PBEsol gives the (010) face of BeZn₃SeTe₃ (Cm, monoclinic) (6.2 Å thick) an EA of 3.68 eV.

PET-OMat-S (machine-learned potential) gives Ir₂ZnAl (Fm-3m, cubic) a heat of formation of -0.58 eV atom⁻¹.

AM05 predicts that a neutral vacancy on the La sublattice in CaLaPTe (R3m, rhombohedral) (28-atom host supercell) (remark: doubtful: the moment doesn't fit the electron count, so bands are partly filled on this k-mesh) has a calculated widest band gap in the vicinity of the Fermi level of 0.808 eV and a calculated HOMO-LUMO energy gap ΔE_HL of 0.000 eV.

r2SCAN+SOC predicts that W at the Ta position (site 4 of 5) in Ta₇Mo (Pmmm, orthorhombic) (1 out of 28) (remark: doubtful: it includes the strain energy of another functional's geometry) has a substitutional energy of -0.05 eV.

r2SCAN+SOC predicts that Ge at the Al position (11-fold site) in delta-Pd₂Al₃ (P-3m1, trigonal) (1 out of 27) (remark: doubtful: it includes the strain energy of another functional's geometry) has a substitutional energy of 0.96 eV.

r2SCAN predicts that the (10-11) face of Sr₄Te₃ (R-3m, rhombohedral) (11.9 Å thick) has an average nearest-neighbor distance ⟨d_NN⟩ of 3.249 angstrom, a slab thickness d between the centres of the outermost atoms of 10.98 angstrom and a minimum interatomic distance of 3.114 angstrom.

HSE06 gives Sb at the Ge position in La₃In₄Ge (I4/mcm, tetragonal) (1 out of 4) a near-Fermi-level density of states (DOS, window half-width ≈ 0.4 eV) of 0.495 states/eV per atom.

mBEEF gives L21 ScAg₂In a near-Fermi-level density of states (DOS, window half-width ≈ 0.4 eV) of 0.368 states/eV per atom.

PBEsol gives a neutral vacancy on the Rh sublattice in Ba₈Rh₃Ag (R-3m, rhombohedral) (24-atom host supercell) a near-Fermi-level density of states (DOS, window half-width ≈ 0.4 eV) of 0.670 states/eV per atom.

PBEsol gives Al2Ga4AsP5 (P1) a strong optical absorption onset E_onset at 10 μm⁻¹ of 2.612 eV, a reflectance R at λ = 589 nm of 34.55 %, a real part of the complex refractive index at 589 nm of 3.850, an optical constant k at λ = 589 nm of 0.081, a real part of the complex refractive index at 193 nm of 1.164 and an optical constant k at λ = 193 nm of 2.770.

PBEsol gives Zn₂SnGeAs₄ (I-4, tetragonal) a heat of formation of -0.13 eV atom⁻¹.

optPBE-vdW predicts that P at the S position (site 1 of 4) in Li₂CoGeS₄ (Pc, monoclinic) (1 out of 16) has a total spin moment per cell of 13 Bohr magnetons and a largest local spin magnetic moment μ_spin of 2.300 Bohr magnetons.

r2SCAN predicts that the (110) face of Sc₃Rh₂Al (P4/mmm, tetragonal) (9.1 Å thick) has a work function Φ of 3.96 eV.

LDA gives SnGe₆ (Imm2, orthorhombic) a near-Fermi-level density of states (DOS, window half-width ≈ 0.4 eV) of 0.063 states/eV per atom.

PBEsol gives a neutral Ga-on-Ni antisite (site 2 of 3) in La2Ni4GaSi3 (P-4m2) (30-atom cell, from the pure elements) a defect formation energy of 0.25 eV.

r2SCAN gives the (11-20) face of Ti₂Ni₃Cu (P-3m1, trigonal) (4.1 Å thick) a near-Fermi-level density of states (DOS, window half-width ≈ 0.2 eV) of 0.897 states/eV per atom.

vdW-DF-cx gives La₂SSe₂ (Cmcm, orthorhombic) (remark: doubtful: it includes the strain energy of another functional's geometry) a heat of formation of -2.17 eV atom⁻¹.

r2SCAN gives Hf₄O (Pm-3m, cubic) a near-Fermi-level density of states (DOS, window half-width ≈ 0.4 eV) of 0.666 states/eV per atom.

PBEsol gives the (100) surface of La4Y4Sc (I4/mmm) (10.6 Å film) an E_surf of 1.07 J/m².

PBEsol predicts that the (11-20) face of GdCuO₂ (R-3m, rhombohedral) (7.2 Å thick) has a total magnetic moment per atom of 1.75 μB/atom.

DSH predicts that Hf₂Sn₂S₅Se₃ (Pm, monoclinic) has a calculated widest band gap in the vicinity of the Fermi level of 1.551 eV and a calculated HOMO-LUMO energy gap ΔE_HL of 1.551 eV.

PET-MAD-S 1.6 (machine-learned potential) predicts that VSiTe (P4/nmm) (remark: doubtful: it includes the strain energy of another functional's geometry) has a heat of formation of -0.38 eV atom⁻¹.

HSE06+D3(BJ) predicts that a freestanding sheet of Hf₃S₂SeTe₃ (Cm, monoclinic) (layer number N = 1) has a calculated smallest valence-to-conduction band gap at the same k-point of 0.426 eV.

HSE06 gives Sb at the Sn position in a sheet of SnSe (1 out of 18) (remark: doubtful) a total spin moment per cell of 1 Bohr magnetons and a largest local spin magnetic moment μ_spin of 0.252 Bohr magnetons.